Computed values

1. RbNaAsH (space group P3m1): HSE theoretical E_gap 1.52 eV
2. Mg₂RhIrO₈ (space group Cmmm): HSE theoretical E_gap 0.48 eV
3. Ba5Re3O15Br (space group P63cm): HSE theoretical E_gap 4.04 eV
4. Sr6Mn3FeO14 (space group Amm2): HSE theoretical E_gap 0.00 eV
5. NiSc3I3 (space group P21/m): HSE theoretical E_gap 0.00 eV
6. TiCo₄Pt (space group F4̄3m): r²SCAN theoretical E_gap 0.00 eV
7. RbNa₂Mn₃(P₂O₇)₂Cl (space group C2/c): HSE theoretical E_gap 5.16 eV
8. AgPd(SO4)2 (space group P-1): HSE theoretical E_gap 2.21 eV
9. CeV2O6(IO3) (space group Pbcm): HSE theoretical E_gap 1.76 eV
10. C₇H₄OCl₂ (space group P2₁): HSE theoretical E_gap 3.58 eV
11. Hg2CdSe2S (space group Cmc21): GW (G0W0 from HSE06) theoretical E_gap 0.83 eV
12. Fe₃Ni₃Ga₂ (space group Pmmm): HSE theoretical E_gap 0.00 eV